Computed values

At the optB88-vdW level, a 2D sheet of tungsten disulphide (WS2) shows an energy of formation of -1.0 eV per atom.
According to PBEsol, Al2In2AsP2Sb (Pm) has a lattice constant a of 7.204 Å, a lattice constant b of 4.169 Å, a lattice constant c of 7.218 Å, a density of 4.409 g/cm³, a mean distance to the nearest neighbour of 2.479 Å and a β of the conventional cell of 109.6 °.
At the PET-OMat-S (machine-learned potential) level, InCuNi (P3m1) shows a bulk modulus of 95 GPa.
According to PBE+D3(BJ), a 2D sheet of indium monosulfide (InS) has an electron affinity of 4.5 eV.